Simulation summary

NaCaP (space group F-43m) | r2SCAN+D3(BJ) | total (electronic + ionic) dielectric constant: 9